Computed values

- half-Heusler PtMgSb in F4̄3m, -0.5% (110) biaxial strain: HSE06 softest optical mode frequency at q = 0 (negative if unstable) 138.7 1/cm
- Co₂SbAsSe₂ in P2₁: r2SCAN hole effective mass mh* harmonically averaged over directions 0.443 mₑ